## VNbTiWO₈ (space group #6)
DFT (LDA) results
remark: doubtful: it includes the strain energy of another functional's geometry
enthalpy of mixing ΔH_mix from the Pm end members WTiV₂O₈ and WTiNb₂O₈: 4.255 meV/atom